MnNi7 [Fm-3m], (001) plane strained biaxially by -2.25%; r2SCAN+rVV10; net magnetic moment μ: 1.0 μ_B/atom